{"formula": "interstitial H near the interface of amorphous Al2O3 on β-Ga2O3(-201)", "case": "0.0 Å into the β-Ga2O3 from interface 2, bonded to 1 O at charge +1, bonded to 1 Ga at charge -1", "xc": "HISS", "remark": "one site in one model; its depth differs with its charge; the same calculation in HSE06 missed its lab check", "E(+1/-1) − EV(β-Ga2O3) [eV]": 4.72}